Calculated properties

Formula	Symmetry	Method	Result
Ba2AmWO6	C2/m	r2SCAN+U shifted to the HSE06 gap	theoretical onset–gap separation (E_onset − E_gap) 0.19 eV; direct absorption onset at α = 10 μm⁻¹ 1.24 eV; direct optical absorption coefficient α at λ = 589 nm 8.1 per μm; photovoltaic efficiency limit of a 0.5 μm film from direct optical transitions 26.2 %
AlCu2RhSc4	R-3m, #166	r²SCAN	ħω_p (intraband, unscreened) 3.77 eV; unscreened plasma energy (minimum over polarisation directions) 3.03 eV; lowest-energy plasmon 13.18 eV; LSPR quality factor −ε′/ε″ (λ = 633 nm) 0.12; solar absorptance of an opaque sample 43 %; luminous transmittance of a 10 nm thick film 35 %
GaIn2Au	R3m, #160	r²SCAN	formation energy from the elements -0.10 eV atom⁻¹
Ag4Al3	P-1	r²SCAN	distance between the nearest silver and aluminum atoms 2.74 angstrom
AuCuMg2	Fm-3m, #225	r²SCAN	theoretical band gap E_g 0.00 eV
NiPdPt2	P4/mmm	r²SCAN	mean net atomic charge of Ni from Bader analysis 0.50 e; mean net atomic charge of Pd from Bader analysis 0.09 e; mean net atomic charge of Pt from Bader analysis -0.30 e
GaPtNb2	Pmmm, #47	r²SCAN	closest Nb–Nb contact distance 2.75 angstrom; distance between the nearest platinum and gallium atoms 2.78 angstrom
Rh4LaGe6	I-42m, #121	r²SCAN	reflectance at 450 nm 50 %; reflectance at 550 nm 52 %; reflectance at 633 nm 50 %; reflectance at 650 nm 50 %
VMn2Se3	P2_1/m, #11	r2SCAN+rVV10	magnetic moment per atom 0.00 μB per atom
Rb3Y2B3O9	Pna2_1, #33	r²SCAN	m*_DOS (electrons) 0.52 mₑ; effective density of states at the conduction band edge at 300 K 9.3e+18 cm⁻³; E_CB2 − E_CB1 0.49 eV; hole effective mass m_h* 15 mₑ; effective hole mass for density of states calculations 14 mₑ; effective valence band density of states (300 K) 1.3e+21 cm⁻³
RbOsIrP2	I-4m2	r²SCAN	plasma frequency ω_p 2.89 eV; root-mean-square Fermi velocity 5.26 ×10⁵ m/s; ρ_0 × λ 33.1 ×10⁻¹⁶ Ω m²; lowest plasma frequency ω_p 0.77 eV; largest principal value of ω_p 3.50 eV; ρλ along the most favorable axis 23.0 ×10⁻¹⁶ Ω m²
AuTi3O	Cmcm, #63	r²SCAN	mean atomic volume 14.1 Å3/atom
Zn5AuCu6	Immm, #71	r²SCAN	reflectance at 450 nm 46 %; reflectance at 550 nm 80 %; reflectance at 633 nm 93 %; reflectance at 650 nm 93 %
Al2Ag3Sr3	Pnma, #62	r²SCAN	aluminum electric field gradient (V_zz) 0.88 ×10²¹ V/m²; EFG asymmetry parameter η at the Al site 0.88; modulus of the aluminum nuclear quadrupole coupling e²Qq/h 3.14 MHz; highest Al NQR frequency 0.846 MHz
Hf6Si2P	P-62m, #189	r²SCAN	distance between the nearest hafnium and phosphorus atoms 2.60 angstrom; distance between the nearest hafnium and silicon atoms 2.73 angstrom
cadmium thiogallate (Ga2CdS4)	-	r²SCAN	Cd 4d PDOS per atom integrated over occupied states 10; centroid of the occupied Cd 4d PDOS (E_VBM = 0) -7.43 eV; Ga 4s PDOS per atom integrated over occupied states 1.0; centroid of the occupied Ga 4s PDOS (E_VBM = 0) -7.25 eV; Ga 4p PDOS per atom integrated over occupied states 1.7; S 3p PDOS per atom integrated over occupied states 4.7